Simulation summary

Task: estimate the rev-vdW-DF2 result for the F2 adsorption complex on clean Co(0001) (coverage 1.19 per nm², reacted: split into 2 × F (on Co), 1 F-F bond opened).
Answer: shortest bond from adsorbate F to surface Co 2.02 Å